DFT results

1. bixbyite In2O3, complex formed by Mg incorporated on the In sublattice and Mo incorporated on the In sublattice, charge +1, spin 1/2, on the In site with 6 O at a mean 2.18 Å and the In site with 6 O at a mean 2.19 Å, about C1 symmetry, nucleus: In with 6 O at 2.12 to 2.29 Å, 3.34 Å from the atom with the most spin: DD-PBE0 on HSE06 geometries (remark: the isotropic part lacks core polarization) indium-115 isotropic HFC constant 241 MHz, ¹¹⁵In dipolar hyperfine coupling T (A∥ = A_iso + 2T) 5.75 MHz
2. InP, Ga incorporated on the P sublattice, charge +3, spin 1/2, about Cs symmetry, nucleus: In with 4 P at 2.54 to 2.59 Å, 5.72 Å from the atom with the most spin, mean of 2 alike: PBEsol on HSE06 geometries (remark: this charge is never the stable one; the isotropic part lacks core polarization) indium-115 isotropic HFC constant 61.3 MHz, ¹¹⁵In dipolar hyperfine coupling T (A∥ = A_iso + 2T) 9.36 MHz
3. InGaZnO4 (P2/m), Zn on Ga's site next to a vacancy of O, Ga and Zn ordered in rows, charge 0, spin 1/2, on the O site with 2 Ga and 2 Zn at a mean 1.99 Å, about Cs symmetry, nucleus: In with 6 O at 2.15 to 2.23 Å, 3.56 Å from the atom with the most spin, mean of 2 alike: PBEsol on HSE06 geometries (remark: this charge is never the stable one; the isotropic part lacks core polarization) indium-115 isotropic HFC constant 99.7 MHz, ¹¹⁵In dipolar hyperfine coupling T (A∥ = A_iso + 2T) 1.13 MHz
4. Si, complex formed by a substitutional In atom and the Cr interstitial, charge 0, spin 5/2, about C3v symmetry, nucleus: In with 4 Si at 2.45 to 2.60 Å and 1 Cr at 2.64 Å, part of the defect, 2.64 Å from the atom with the most spin: PBEsol on HSE06 geometries (remark: rough, as it's sensitive to the k-mesh; the isotropic part lacks core polarization) indium-115 isotropic HFC constant -5.77 MHz, ¹¹⁵In dipolar hyperfine coupling T (A∥ = A_iso + 2T) -4.06 MHz